First-principles data

| Compound | Symmetry | Theory | Remark | E_form [eV atom⁻¹] |
|---|---|---|---|---|
| ordered PbSe0.5Te0.5 | P3m1 | GGA-PBEsol | - | -0.29 |
| strontium tin oxide | P6_3/mmc | PBE+D3(BJ) | - | -1.88 |
| Sn3Si4C3Ge4 | R3m | rVV10 | - | 0.38 |
| Cd3ZnN | Pm-3m | BLYP | - | 0.39 |
| zinc diselenide | P6_3/mmc | r2SCAN+D3(BJ) | doubtful: it includes the strain energy of another functional's geometry | -0.06 |
| AuGaOS | P3m1 | GGA-PBEsol | - | -0.39 |
| AlB2N3 | P-3m1 | rev-vdW-DF2 | - | -0.61 |
| CdAl2SiO6 | P-3m1 | LDA | doubtful: it includes the strain energy of another functional's geometry | -2.50 |